Calculated properties

We ran r2SCAN on the sulfur-containing Σ = 7 (321)[-111] symmetrical tilt boundary in face-centred cubic Cu (sitting substitutionally on Cu positions, solute excess counted as 1.05 solute atoms per nm²) and found that its closest S-Cu approach is 2.29 Å, its q_Bader(S solute) is -0.81 e and its expansion normal to the boundary relative to the clean boundary is 0.00 Å.